First-principles data

compound, symmetry, functional, result
W-Ru-Co-Cu compound W4Ru2CoCu, Amm2, PET-OMat-S (machine-learned potential), lowest optical-branch frequency at the BZ center (negative for an imaginary mode) 69.50 cm-1
LaSb, P4/mmm, DFT (LDA), density of states N(E) averaged over approximately EF ± 0.2 eV 0.948 states/eV per atom; average Fermi velocity 3.527 10⁵ m/s
Ag9NTe3, Pm-3m, PET-MAD-S 1.6 (machine-learned potential), lowest optical-branch frequency at the BZ center (negative for an imaginary mode) -35.10 cm-1
Ir-Ru-Cu compound Ir3RuCu2, P4mm, DFT-r2SCAN, density 16.74 g/cm³; mean nearest-neighbour distance 2.597 angstrom; a-axis length 2.709 angstrom; lattice constant c 10.88 angstrom; Ru-site bond length averaged over the 12 nearest neighbours 2.696 angstrom